Simulation summary

| Formula | Symmetry | System | Theory | Remark | Energy barrier to diffusion parallel to the (010) plane uncorrected for zero-point vibrations [eV] | Diffusion barrier in the (010) plane with r2SCAN zero-point correction [eV] |
|---|---|---|---|---|---|---|
| TiSi2 | Cmcm | O migration by the interstitial mechanism | PBEsol on rescaled r²SCAN geometries | not checked against measurements; reaching this path from the most stable site may cost more | 0.69 | 0.67 |